At the DFT-r2SCAN level, the (301) Ca2SnGe2 surface in P4/mbm shows a γ_surf of 0.70 J/m^2. At the DFT-r2SCAN level, the (310) surface of Cd2ZnSe2S in Cmc21 shows a γ_surf of 0.37 J/m^2.